Computed values

MgAu₃Zn₂ (P4/mmm) / r²SCAN / avg. Bader charge (Mg) 1.63 e / avg. Bader charge (Au) -0.94 e / avg. Bader charge (Zn) 0.60 e